Computed values

We ran r2SCAN on an O atom (bonded to 2 In and 2 Zn at 1.92 to 2.16 Å) in amorphous InGaZnO4 of low density (5.24 g/cm³) (defect-free, quenched sample 2) (remark: such values missed their lab check; a learned potential made the glass) and found that its quadrupole coupling C_Q of ¹⁷O is 2.16 MHz and its field-gradient asymmetry η is 0.59.